Computed values

## Si4O5N2 on (001)-oriented Si, Si dangling bond (backed by three Si, a centre of the Pb family) near the interface, 0.9 Å into the Si from interface 1, total charge +1, reaction: Si-H → bare Si + H in a nearby bond
DFT (r2SCAN) results
remark: one path at one site in one model; the same calculation in HSE06 missed its lab check
energy of the transition state relative to the neutral passivated site alone and a hole at the valence edge of Si: 2.22 eV

## interfacial Si dangling bond (O₂Si back-bonds) at the Si(001)/SiO2 interface, structural model 2, 0.9 Å into the amorphous SiO2 from interface 1, total charge +1, reaction: Si-H → bare Si + H in a nearby bond
DFT (r2SCAN) results
remark: one path at one site in one model; the same calculation in HSE06 missed its lab check
energy of the transition state relative to the neutral passivated site alone and a hole at the valence edge of Si: 2.89 eV
energy of the final state relative to the neutral passivated site alone and a hole at the valence edge of Si: 2.35 eV